First-principles data

## all-amorphous HfO2-on-InGa3Zn2O8 stack, Hf atom (bonded to 5 O at 2.01 to 2.28 Å and 1 Hf at 3.26 Å; 2.1 Å from the defect's centre; 2.5 Å into the amorphous HfO2 from the interface) at an O vacancy (charge 0; 1.1 Å into the amorphous HfO2 from the interface) in a stack
HSE06 ΔSCF results
remark: atoms' shifts narrowly missed their lab check; one small model of the interface; the frozen core made Hf's shifts 21% too large in test molecules
XPS binding-energy shift of Hf 4f from the same atom's defect-free value: -0.87 eV

## interstitial Sn in amorphous Ta3N5, q = +4, average of the lowest-energy sites of the cells
r2SCAN meta-GGA results
remark: this method missed its lab check; a learned potential made the glass
nearest-neighbor distance of Sn: 2.04 Å